DFT results

According to RPBE, boron substituting for nickel (B_Ni) in nickel disilicide [Fm-3m, no. 225] (remark: not checked against measurements; the real crystal may never be dilute in its defects) has a formation energy relative to the most stable B site in the extreme Ni-rich limit, where a native defect has zero formation energy of 0.74 eV, a formation energy relative to the most stable B site in the extreme Si-rich limit, where a native defect has zero formation energy of 0.00 eV and a relative formation energy of B (most stable site = 0) at chemical potentials midway between the two limits of 0.00 eV.

At the r2SCAN level, off-center substitutional B at the Al site in copper dialuminide [I4/mcm, no. 140] (remark: not checked against measurements) shows a formation energy relative to the most stable B site in the extreme Cu-rich limit, where a native defect has zero formation energy of 0.45 eV, a formation energy relative to the most stable B site in the extreme Al-rich limit, where a native defect has zero formation energy of 1.10 eV and a relative formation energy of B (most stable site = 0) at chemical potentials midway between the two limits of 0.67 eV.

At the PBEsol level, interstitial B in RuAl [Pm-3m] (remark: not checked against measurements) shows a formation energy relative to the most stable B site in the extreme Ru-rich limit, where a native defect has zero formation energy of 0.59 eV, a formation energy relative to the most stable B site in the extreme Al-rich limit, where a native defect has zero formation energy of 0.00 eV and a relative formation energy of B (most stable site = 0) at chemical potentials midway between the two limits of 0.02 eV.

At the PBEsol level, off-center substitutional B at the W site in tungsten disilicide [I4/mmm, no. 139] (remark: not checked against measurements) shows a formation energy relative to the most stable B site in the extreme W-rich limit, where a native defect has zero formation energy of 7.79 eV, a formation energy relative to the most stable B site in the extreme Si-rich limit, where a native defect has zero formation energy of 0.00 eV and a relative formation energy of B (most stable site = 0) at chemical potentials midway between the two limits of 3.85 eV.

At the r2SCAN level, B on Nb's site in Nb [Im-3m] (remark: not checked against measurements) shows a formation energy relative to the most stable B site of 1.43 eV.